Simulation summary

* V3FeGaSe8 [R3m], neutral V vacancy, 26-atom cell: OFR2 (remark: doubtful: the cells may differ in a second way, such as a distortion that only some of them made, so their differences needn't come from the stated change) electronic density of states near the Fermi level (within about 0.4 eV) 0.432 states/eV per atom, near-E_F spin polarization 17.48 %, net magnetic moment of the simulation cell (spin only) 10.93 μ_B, largest single-site spin moment (m_max) 2.406 μ_B